Computed values

gaseous ScCp2(SiH3); PBE0-D3(BJ); shortest Sc-C distance (centre to ligand) 2.443 Å; longest Sc-C distance (centre to ligand) 2.456 Å; Sc-Si distance (centre to ligand) 2.734 Å; intrinsic atomic orbital charge on the central Sc 1.22 e; Bader charge on the central Sc 1.75 e
gaseous ScEtCl2⁻, doublet, rearranged, anion of: dichloro(ethyl)scandium; ωB97X-D3(BJ); shortest Sc-C distance 2.257 Å; shortest Sc-Cl distance 2.416 Å
gaseous ScCp2(NiPr2); PBE0-D3(BJ); shortest Sc-C distance (centre to ligand) 2.489 Å; longest Sc-C distance (centre to ligand) 2.528 Å; Sc-N distance (centre to ligand) 2.035 Å; intrinsic atomic orbital charge on the central Sc 1.32 e; Bader charge on the central Sc 1.89 e
gaseous Sc(iPrCp)3; PBE0-D3(BJ); shortest Sc-C distance (centre to ligand) 2.483 Å; longest Sc-C distance (centre to ligand) 2.675 Å; intrinsic atomic orbital charge on the central Sc 1.31 e; Bader charge on the central Sc 1.82 e
gaseous Sc(C5Me5)3; PBE0-D3(BJ); shortest Sc-C distance (centre to ligand) 2.405 Å; longest Sc-C distance (centre to ligand) 4.138 Å; intrinsic atomic orbital charge on the central Sc 1.29 e; Bader charge on the central Sc 1.81 e
gaseous ScCp2Br; PBE0-D3(BJ); shortest Sc-C distance (centre to ligand) 2.449 Å; longest Sc-C distance (centre to ligand) 2.468 Å; Sc-Br distance (centre to ligand) 2.529 Å; intrinsic atomic orbital charge on the central Sc 1.26 e; Bader charge on the central Sc 1.83 e